Calculated properties

Q: What does harmonic transition-state theory on RPBE//rev-vdW-DF2 give for the reaction AlH3(N(CH3)3)* → AlH2(N(CH3)3)* + H* on Ir(111) precovered with 2.5 Me-amd per nm² (1.61 nm² cell, Me-amd: N,N'-dimethylacetamidinate) (remark: it may split as it lands; may be too fast, as any rise to the separated fragments isn't counted)?
A: The log10(kf/s⁻¹) at 200 °C is 5.5, the log10(kf/s⁻¹) at 300 °C is 6.9 and the log10(kf/s⁻¹) at 400 °C is 7.9.

Q: What does harmonic transition-state theory on optB88-vdW//rev-vdW-DF2 give for the surface reaction Zn(C₂H₅)₂_ads → Zn(C₂H₅)_ads + C₂H₅_ads on Mo(110) with a Cl precoverage of 8.0 × 10¹⁴ atoms/cm² (surface cell area 1.12 nm²) (remark: the same calculation in rev-vdW-DF2 missed its lab check on clean surfaces' barriers; the layer rearranges into a higher form than its reference, and a lower one may exist; the saddle has no imaginary mode on a rigid slab; may be too fast, as any rise to the separated fragments isn't counted)?
A: The log10(kf/s⁻¹) at 200 °C is 10.3, the log10(kf/s⁻¹) at 300 °C is 10.8 and the log10(kf/s⁻¹) at 400 °C is 11.2.

Q: What does harmonic transition-state theory on RPBE//rev-vdW-DF2 give for the reaction N₂H₄* → 2 NH₂* on Rh(111) precovered with 1.9 (EtCp) per nm² (surface cell area 1.57 nm²)?
A: The log10(kf/s⁻¹) at 200 °C is 3.4, the log10(kf/s⁻¹) at 300 °C is 4.9, the log10(kf/s⁻¹) at 400 °C is 5.9 and the common logarithm of the rate constant of the back reaction in s⁻¹ per site, at 300 °C and unit coverages is -0.4.

Task: estimate the harmonic transition-state theory on rev-vdW-DF2 result for the reaction SiH3Cl* → SiH2Cl* + H* on Si-terminated tetragonal MoSi2(112) precovered with 8.1 Cl per nm² (1.24 nm² cell) (remark: this method missed its lab check on clean surfaces' barriers; the surface itself rearranges; the layer has a lower arrangement that the search missed; the layer rearranges into a higher form than its reference, and a lower one may exist; may include a further rebuilding of the surface).
Answer: log10(kf/s⁻¹) at 200 °C -5.8, log10(kf/s⁻¹) at 300 °C -2.7 and log10(kf/s⁻¹) at 400 °C -0.4